Relaxed structures from a DFT study of RuCpEt(CO)2 adsorbed on Si(100)-(2×1), with one OH and one H on each dimer, and every OH on the same side of the row

They can include metastable forms and reference structures, such as a clean host or a free molecule. Learned potentials proposed many of the starting structures, and made any amorphous part.

A slab (C9H34O6RuSi56), relaxed in r2SCAN+rVV10 with the first 32 atoms held:
106
Lattice="10.8715 0 0 0 10.8715 0 0 0 32" pbc="T T F"
H 0.806 0.806 5.006
H 6.239 0.804 5
H 1.912 1.912 5.006
H 7.35 1.914 5
H 3.524 3.524 5.006
H 8.957 3.522 5
H 4.63 4.63 5.006
H 10.068 4.632 5
H 0.804 6.239 5
H 6.242 6.242 5.006
H 7.348 7.348 5.006
H 1.914 7.35 5
H 3.522 8.957 5
H 8.959 8.959 5.006
H 4.632 10.068 5
H 10.066 10.066 5.006
Si 0 0 5.928
Si 5.436 0 5.928
Si 2.718 2.718 5.928
Si 8.154 2.718 5.928
Si 0 5.436 5.928
Si 5.436 5.436 5.928
Si 2.718 8.154 5.928
Si 8.154 8.154 5.928
Si 4.077 1.359 7.287
Si 9.513 1.359 7.287
Si 1.359 4.077 7.287
Si 6.795 4.077 7.287
Si 4.077 6.795 7.287
Si 9.513 6.795 7.287
Si 1.359 9.513 7.287
Si 6.795 9.513 7.287
Si 8.133 0.025 8.641
Si 5.464 2.704 8.644
Si 10.848 2.738 8.643
Si 8.168 5.409 8.646
Si 2.697 5.462 8.641
Si 0.028 8.139 8.644
Si 5.413 8.173 8.643
Si 2.735 10.842 8.645
Si 1.347 1.346 9.921
Si 4.09 4.097 9.921
Si 6.781 6.785 9.928
Si 9.52 9.524 9.919
Si 6.806 1.368 10.077
Si 9.507 4.069 10.08
Si 1.367 6.8 10.079
Si 4.073 9.501 10.08
Si 2.748 2.694 11.194
Si 8.183 8.127 11.21
Si 10.856 0.009 11.274
Si 5.423 5.451 11.289
Si 5.447 10.866 11.447
Si 8.162 2.712 11.502
Si 0.005 5.431 11.454
Si 2.728 8.14 11.502
Si 1.45 3.984 12.639
Si 4.026 1.417 12.695
Si 6.729 4.147 12.742
Si 9.453 6.848 12.718
Si 6.881 9.422 12.654
Si 1.289 9.574 12.724
Si 9.575 1.294 12.805
Si 4.136 6.731 12.825
Si 2.223 0.509 13.891
Si 0.546 2.248 13.945
Si 4.935 3.199 13.934
Si 7.659 5.942 13.947
Si 10.372 8.641 13.933
Si 3.187 4.868 13.956
Si 5.978 7.69 13.969
Si 8.627 10.314 13.951
H 2.608 0.145 15.282
H 5.288 2.815 15.336
H 8.045 5.583 15.346
H 10.71 8.259 15.338
O 0.238 2.772 15.494
O 2.608 5.052 15.509
O 5.666 8.265 15.504
O 8.008 10.533 15.491
H 0.765 3.541 15.748
H 6.319 8.924 15.779
H 2.64 5.943 15.878
O 2.597 7.831 16.219
H 8.657 10.783 16.16
H 4.896 0.206 16.422
C 2.57 8.726 16.95
H 3.127 2.105 17.103
O 10.606 10.763 17.159
C 4.478 0.363 17.405
C 0.811 10.545 17.522
C 3.545 1.359 17.763
Ru 2.539 10.189 18.063
H 5.436 9.611 18.623
C 4.757 10.448 18.571
C 3.239 1.204 19.156
H 1.088 8.165 19.173
C 4.005 0.115 19.645
C 1.719 8.938 19.612
H 2.572 1.826 19.732
H 2.582 8.434 20.054
H 0.053 10.186 20.235
C 0.939 9.711 20.66
H 3.982 10.601 20.653
H 1.534 10.5 21.126
H 0.598 9.046 21.463

A slab (C9H34O6RuSi56), relaxed in r2SCAN+rVV10 with the first 32 atoms held:
106
Lattice="10.8715 0 0 0 10.8715 0 0 0 32" pbc="T T F"
H 0.806 0.806 5.006
H 6.239 0.804 5
H 1.912 1.912 5.006
H 7.35 1.914 5
H 3.524 3.524 5.006
H 8.957 3.522 5
H 4.63 4.63 5.006
H 10.068 4.632 5
H 0.804 6.239 5
H 6.242 6.242 5.006
H 7.348 7.348 5.006
H 1.914 7.35 5
H 3.522 8.957 5
H 8.959 8.959 5.006
H 4.632 10.068 5
H 10.066 10.066 5.006
Si 0 0 5.928
Si 5.436 0 5.928
Si 2.718 2.718 5.928
Si 8.154 2.718 5.928
Si 0 5.436 5.928
Si 5.436 5.436 5.928
Si 2.718 8.154 5.928
Si 8.154 8.154 5.928
Si 4.077 1.359 7.287
Si 9.513 1.359 7.287
Si 1.359 4.077 7.287
Si 6.795 4.077 7.287
Si 4.077 6.795 7.287
Si 9.513 6.795 7.287
Si 1.359 9.513 7.287
Si 6.795 9.513 7.287
Si 8.13 0.021 8.644
Si 5.451 2.694 8.646
Si 10.85 2.744 8.641
Si 8.179 5.421 8.645
Si 2.695 5.456 8.645
Si 0.019 8.124 8.644
Si 5.415 8.177 8.642
Si 2.746 10.854 8.643
Si 1.37 1.374 9.915
Si 4.067 4.071 9.93
Si 6.799 6.804 9.926
Si 9.503 9.5 9.919
Si 6.789 1.353 10.079
Si 9.521 4.085 10.078
Si 1.355 6.784 10.083
Si 4.084 9.514 10.077
Si 5.454 5.419 11.226
Si 0.027 10.85 11.196
Si 2.709 2.725 11.274
Si 8.145 8.159 11.271
Si 8.159 2.718 11.453
Si 0.008 5.425 11.503
Si 2.728 8.143 11.459
Si 5.442 10.862 11.492
Si 9.601 1.271 12.644
Si 4.009 1.421 12.733
Si 6.736 4.133 12.719
Si 4.157 6.71 12.692
Si 9.445 6.86 12.737
Si 1.304 9.573 12.698
Si 1.421 4.002 12.801
Si 6.857 9.448 12.788
Si 2.215 0.482 13.935
Si 4.948 3.21 13.937
Si 7.652 5.925 13.942
Si 10.372 8.675 13.903
Si 8.688 10.404 13.937
Si 0.475 2.156 13.951
Si 3.255 4.938 13.965
Si 5.932 7.607 13.966
H 2.573 0.099 15.336
H 5.326 2.85 15.338
H 10.752 8.351 15.308
H 7.98 5.559 15.353
O 8.362 0.037 15.491
O 10.789 2.386 15.506
O 2.891 5.406 15.522
O 5.536 7.82 15.571
H 8.872 0.813 15.756
H 10.769 3.307 15.795
O 10.758 5.229 15.805
H 4.813 8.419 15.783
H 3.547 5.997 15.912
C 0.057 5.986 16.665
O 2.783 8.229 16.802
H 8.404 8.184 17.043
C 1.808 7.826 17.274
H 10.196 10.069 17.657
C 9.023 8.204 17.928
Ru 0.23 7.222 18.01
C 9.963 9.203 18.257
H 2.259 5.483 18.536
H 0.285 3.961 18.605
H 8.403 6.349 19.028
C 9.027 7.227 18.978
C 1.378 5.769 19.111
C 0.584 4.532 19.487
C 10.559 8.857 19.516
H 10.545 4.77 20.042
H 1.728 6.3 20.001
C 9.962 7.65 19.958
H 0.433 9.43 20.045
H 1.182 3.861 20.116
H 10.211 7.119 20.864
